DFT results

* ordered Mg0.75Zn0.25Se (P-43m, #215), Li replacing Zn (Li_Zn): DD-RSH-CAM (remark: further charges may be stable) charge-state transition level (+/-) referenced to the VBM 0.86 eV, charge-state transition level (+/-) under the CBM 3.26 eV